Calculated properties

## 2H-SiC [P63mc], -0.75% biaxial strain in the (0001) plane
HSE06@PBE results
calculated minimum vertical band gap: 5.187 eV
expt.: unstrained SiC (3C, F-43m): smallest direct gap 5.8 eV (X5v-X1c critical point transition, assigned with band calculation, reflectivity)